Calculated properties

Al3AsSb2 (10-10) [#186], 11.0 Å thick; GGA-PBEsol; electron affinity (EA): 4.15 eV
rutile TiO2 [P42/mnm], (110) surface, 6.5 Å film; GGA-PBEsol; electron affinity (EA): 5.12 eV [lab value: TiO2 (rutile, P42/mnm): electron affinity = 3.9 eV (approximate)]